Within r2SCAN+rVV10, a Zn atom (bonded to 2 Cl, and to 2 O of the surface) of intact adsorbed ZnCl2 on low-cristobalite SiO2 (101) facet terminated by single silanols at 4.9/nm² (coverage 0.61 per nm²) is found to have a d_Zn-Cl of 2.16 Å, a closest Zn–O contact distance to the surface of 2.12 Å, a d_max(Zn–O_surf) of 2.15 Å and a height above the topmost non-hydrogen atom of the adsorbate-free surface of 1.1 Å.